{"compound": "ZrHfO₄", "space_group": "Pc", "system": "Co on the Hf site, polar orthorhombic phase, Hf and Zr in alternate (001) planes, charge -1, spin 2, about C1 symmetry, nucleus: Co with 6 O at 1.86 to 2.22 Å, part of the defect and with the most spin", "method": "DD-PBE0 on HSE06 geometries", "remark": "not checked against measurements", "⁵⁹Co NQCC [MHz]": 180}
{"compound": "diamond-cubic Ge", "system": "Co substitutional, at the measured lattice, charge -2, spin 3/2, about Td symmetry, nucleus: Co with 4 Ge at 2.35 to 2.36 Å, part of the defect and with the most spin", "method": "r²SCAN on HSE06 geometries", "remark": "not checked against measurements", "⁵⁹Co NQCC [MHz]": 0.00}